- the gas-phase reaction PCl2(NMe2) → PCl2 + NMe2: CCSD(T)//PBE0-D3(BJ) (remark: not checked against measurements) bond dissociation enthalpy at 298 K 304.9 kJ/mol